formula	symmetry	theory	remark	energy of mixing from ZnTe and MgTe in the F-43m structure [meV/atom]
ordered Mg0.5Zn0.5Te	P-4m2, tetragonal	r2SCAN+D3(BJ)	doubtful: it includes the strain energy of another functional's geometry	19.70